Simulation summary

Cu migration along the Σ5 (310)[001] symmetric tilt grain boundary in fcc Al by r2SCAN meta-GGA (remark: this method missed its lab check) → migration energy of the Cu–vacancy pair on Al sites along [001] 0.72 eV, migration energy of the Cu–vacancy pair on Al sites along [1$\bar{3}$0] 0.87 eV, energy barrier for Cu interstitial or interstitialcy migration along [001] 0.73 eV, energy barrier for Cu interstitial or interstitialcy migration along [1$\bar{3}$0] 1.40 eV